Formula & Symmetry & Theory & Magnetic moment per atom [μB/atom] \\
\hline
Al2GeO5 & Cmcm & DFT (r2SCAN) & 0.00 \\